According to HSE06+D3(BJ), Pb_As in rhombohedral arsenic tritelluride (1 in every 14 substituted) has a calculated max. energy gap near EF of 0.683 eV and a calculated HOMO-LUMO gap of 0.000 eV. Experiment gives undoped As2Te3 (amorphous) an optical gap of 0.83 eV (300 K, liquid quenched).
At the vdW-DF-cx level, rhombohedral H3SBr [R3m, no. 160] shows a calculated max. energy gap near EF of 4.396 eV and a calculated HOMO-LUMO gap of 4.396 eV.